| Formula | Case | Functional | Remark | log10(k_rev/s⁻¹) with zero-point energy correction at 125 °C | log10(k_rev/s⁻¹) with zero-point energy correction at 400 °C |
|---|---|---|---|---|---|
| threefold-coordinated Si with two Si and one O neighbours and a dangling bond, near the SiO2/Si(001) interface (model 3) | 0.7 Å into the Si from interface 2, total charge 0, reaction: Si-H + HF → Si-F + H2 | HSE06 + transition-state theory with a kT/h prefactor | one path at one site in one model; an end point may not be fully relaxed; the products have a lower arrangement; not checked against measurements | -5.4 | 2.3 |